DFT results

r²SCAN run on WNiP (P-62m) finished: calculated electronic band gap = 0.00 eV
LDA run on trigonal Mo₃WZr₂N₆ (No. 149) finished: atomic volume = 10.4 Å³ per atom
PET-MAD-S 1.6+D3(BJ) (machine-learned potential) run on InAlN2 (R-3m) finished: atomic volume = 10.3 Å³ per atom
MS1 run on tetragonal Ni₂PdCuGe₂ (No. 99) finished: atomic volume = 13.1 Å³ per atom
HSE06 run on tetragonal CoIrTiGe (No. 119) (remark: without LO-TO splitting) finished: highest optical phonon frequency at Γ = 301 cm⁻¹
HSE06 run on BeZnSnPbAs4 (I-4) (remark: doubtful) finished: electron effective mass m* = 0.16 m0
r²SCAN run on orthorhombic PdMg₂O₄ (No. 65) finished: static εr = 8.8
optB86b-vdW run on trigonal Bi₂SnCdK₂ (No. 156) finished: atomic volume = 39.9 Å³ per atom
MS-PBEl run on tetragonal Zn₂SrGeSi (No. 107) (remark: doubtful: it includes the strain energy of another functional's geometry) finished: ΔHf = -0.30 eV atom⁻¹
PBEsol run on tetragonal PtMgSrGe₂ (No. 119), +0.75% (001) biaxial strain finished: N(E) within ~0.2 eV of EF = 0.344 states/eV per atom, strain energy per atom = 0.954 meV per atom, ⟨σ∥⟩ (tension positive) = 0.945 GPa
PBEsol run on B3N2As (I-4m2), at 7.5 GPa (remark: without LO-TO splitting) finished: highest optical phonon frequency at Γ = 1015 cm⁻¹
MACE-MPA-0 (machine-learned potential) run on tetragonal TaHfBa₂O₆ (No. 123) finished: softest optical mode frequency at q = 0 (negative if unstable) = 75.76 cm⁻¹